Al$_2$MgTe$_4$ in I$\bar{4}$, #82 by r²SCAN -> net spin moment 0.00 Bohr magnetons per atom